Computed values

- amorphous InGaZnO4, 11 O atoms (those within 4 Å of the defect) at an O vacancy (charge +2; the missing O was bonded to 3 In and 1 Zn; nearest metals In at 2.1 Å, Zn at 2.2 Å, In at 2.4 Å, In at 2.9 Å and Ga at 3.0 Å): DFT-r2SCAN (remark: not checked against measurements; a learned potential made the glass; without the cell's charged background, about 0.2 eV higher per unit of positive charge) average O 1s XPS binding-energy shift (initial-state approximation, referenced to the same atoms without the defect) 0.20 eV